Q: What does transition-state theory on r²SCAN+rVV10 give for the reaction O-H* + Ru(dmpd)2 → O-Ru(dmpd)* + Hdmpd (Ru(dmpd)2 = bis(2,4-dimethylpentadienyl)ruthenium) on a-SiO2 slab with 4.1 surface OH per nm² (1.45 nm² surface unit cell, gas-phase pressure of 10 Pa) (remark: this method missed its lab check on sticking probabilities; a higher saddle may lie on the way; a lower path may exist; one patch of a glass that a learned potential made; the saddle may be that of another motion; the slab has a lower form)?
A: The log10 of the net rate per site in s⁻¹, ignoring competing reactions (150 °C) is -5.6, the log10 of the net rate per site in s⁻¹, ignoring competing reactions (250 °C) is -3.7, the log10 of the net rate per site in s⁻¹, ignoring competing reactions (350 °C) is -3.2 and the log10 of the net rate per site in s⁻¹, ignoring competing reactions (450 °C) is -2.9.

Q: What does transition-state theory on r²SCAN+rVV10 give for the reaction N-H* + MoCl5 → N-MoCl4* + HCl at a full inhibitor layer of pivalic acid (bound by tBuCOOH + NH2* → C5H9O2* + NH3; 3.4 per nm²), less one molecule per cell, on amorphous Si3N4 with 4.3 NH2 and 4.3 NH per nm² (1.16 nm² cell, gas at 10 Pa) (remark: not checked against measurements; from a constrained structure, not a true saddle; its edge-sharing tetrahedra may be unusually reactive; one patch of a glass that a learned potential made; the slab has a lower form; the true top may be higher; with estimated vibrations)?
A: The log10 of the net rate per site in s⁻¹, ignoring competing reactions (250 °C) is 2.4, the log10 of the net rate per site in s⁻¹, ignoring competing reactions (400 °C) is 2.3 and the log10 of the net rate per site in s⁻¹, ignoring competing reactions (550 °C) is 2.0.

Task: estimate the transition-state theory on optB88-vdW//r²SCAN+rVV10 result for the reaction [C2H3O2]* + HfCl4 → Cl* + [C2H3O2]HfCl3* at a full inhibitor layer of acetic acid (bound by AcOH + OH* → C2H3O2* + H2O; 5.4 per nm²) on amorphous Al2O3 with 7.2 OH per nm² (1.11 nm² cell, gas at 10 Pa) (remark: not checked against measurements; one patch of a glass that a learned potential made; the product can fall back, so it assumes a further step that takes 1 s; the reference layer relaxed to a lower form; the slab has a lower form; with estimated vibrations).
Answer: log10 of the net rate per site in s⁻¹, ignoring competing reactions (150 °C) -24.5, log10 of the net rate per site in s⁻¹, ignoring competing reactions (250 °C) -19.8 and log10 of the net rate per site in s⁻¹, ignoring competing reactions (350 °C) -17.9

Task: estimate the transition-state theory on rev-vdW-DF2//r²SCAN+rVV10 result for the reaction MoCl5 → MoCl4* + Cl* at a full inhibitor layer of C6H6 (bound by C6H6 → C6H5* + ½ H2; 2.6 per nm²), less one molecule per cell, on clean Mo(110) (1.54 nm² surface unit cell, gas-phase pressure of 10 Pa) (remark: not checked against measurements; its electronic state is in doubt; no saddle was found; the product can fall back, so it assumes a further step that takes 1 s; the products lie above the transition state; with estimated vibrations).
Answer: log10 of the net rate per site in s⁻¹, ignoring competing reactions (250 °C) -1.8, log10 of the net rate per site in s⁻¹, ignoring competing reactions (400 °C) -1.4 and log10 of the net rate per site in s⁻¹, ignoring competing reactions (550 °C) -1.1

Task: estimate the transition-state theory on HSE06-D3(BJ)//r²SCAN+rVV10 result for the reaction C6H11O* + H* → C6H12O at a full inhibitor layer of 3-hexyne (bound by hexyne + H* → C6H11*; 2.7 per nm²) on amorphous MoO3 with 4.1 OH per nm² (a model of molybdenum's native oxide) (1.46 nm² cell) (remark: r2SCAN+rVV10 missed its lab check on layers' densities and losses; one patch of a glass that a learned potential made; the loss may only thin the layer; the reference surface relaxed to a lower form).
Answer: log10 of the net rate per site in s⁻¹, ignoring competing reactions (150 °C) -10.0, log10 of the net rate per site in s⁻¹, ignoring competing reactions (250 °C) -4.4, log10 of the net rate per site in s⁻¹, ignoring competing reactions (350 °C) -0.7 and log10 of the net rate per site in s⁻¹, ignoring competing reactions (450 °C) 2.0

Task: estimate the transition-state theory on ωB97M-V//r²SCAN+rVV10 result for the reaction [C4H9O3P]H* + HfI4 → [C4H9O3P]HfI3* + HI at a full inhibitor layer of butylphosphonic acid (bound by BuPO3H2 + OH* → PC4H10O3* + H2O; 3.3 per nm²), less one molecule per cell, on amorphous HfO2 with 6.7 OH per nm² (1.19 nm² cell, gas at 10 Pa) (remark: not checked against measurements; one patch of a glass that a learned potential made; with estimated vibrations).
Answer: log10 of the net rate per site in s⁻¹, ignoring competing reactions (150 °C) 1.5, log10 of the net rate per site in s⁻¹, ignoring competing reactions (250 °C) 3.5 and log10 of the net rate per site in s⁻¹, ignoring competing reactions (350 °C) 3.9

Q: What does transition-state theory on optB88-vdW//r²SCAN+rVV10 give for the reaction Ru(EtCp)(dmpd) → Ru(EtCp)* + dmpd* (Ru(EtCp)(dmpd) = (2,4-dimethylpentadienyl)(ethylcyclopentadienyl)ruthenium) at a full inhibitor layer of pyridine (bound by pyridine → C5H4N* + ½ H2; 4.5 per nm²), less one molecule per cell, on clean TiN(100) surface (1.78 nm² surface unit cell, gas-phase pressure of 10 Pa) (remark: not checked against measurements; a structure isn't fully relaxed; from a constrained structure, not a true saddle; its electronic state is in doubt; the final products' energy is unknown; with estimated vibrations)?
A: The log10 of the net rate per site in s⁻¹, ignoring competing reactions (150 °C) is -76.9, the log10 of the net rate per site in s⁻¹, ignoring competing reactions (250 °C) is -62.5 and the log10 of the net rate per site in s⁻¹, ignoring competing reactions (350 °C) is -52.7.

Task: estimate the transition-state theory on rev-vdW-DF2//r²SCAN+rVV10 result for the reaction [C6H5N]H* + HfCl4 → [C6H5N]HfCl3* + HCl at a full inhibitor layer of aniline (bound by aniline + OH* → C6H6N* + H2O; 3.9 per nm²) on a-Ta2O5 slab with 4.7 surface OH per nm² (1.27 nm² surface unit cell, gas-phase pressure of 10 Pa) (remark: not checked against measurements; one patch of a glass that a learned potential made; the slab has a lower form; with estimated vibrations).
Answer: log10 of the net rate per site in s⁻¹, ignoring competing reactions (150 °C) -18.5, log10 of the net rate per site in s⁻¹, ignoring competing reactions (250 °C) -15.1 and log10 of the net rate per site in s⁻¹, ignoring competing reactions (350 °C) -12.7